First-principles data

Ba4Nb3O10 (space group I4/mmm) was studied in DFT (PBEsol), where its density of states within about 0.4 eV of the Fermi level equals 0.262 states/eV per atom. Mn_Sc in YScPt2 (space group Fm-3m) (substitution level 1/8) was studied in hybrid DFT (HSE06) (remark: doubtful: it includes the strain energy of another functional's geometry), where its substitution energy equals 1.01 eV. Within DFT (LDA), V_Ge^× (4-fold site) in Ba2Pd4AuGe3 (space group P-4m2) (30-atom cell, chemical potentials of the pure elements) (remark: doubtful: it includes the strain energy of another functional's geometry) is found to have a formation energy of 1.00 eV. Within DFT (PBEsol), YScInN3(010) surface (space group Pmmn) (thickness t = 7.1 Å) is found to have an ionization potential of 3.89 eV. Within DFT (r2SCAN), Sc2CuS2Te2O14 (space group P-1) is found to have a formation energy of -1.97 eV/atom. P_S in InGaSSe (space group C2/m) (substitution level 1/6) was studied in r2SCAN+D3(BJ), where its substitution energy equals 2.16 eV. Within MS-B86bl, Mg2CrCo3S8 (space group R-3m) (remark: not the ground state) is found to have a largest spin moment on one atom of 2.905 μB. Within r2SCAN+D3(BJ), a sheet of Mg2Ga2S5 (space group P-3m1) (2 layers) is found to have an ionization potential of 5.74 eV.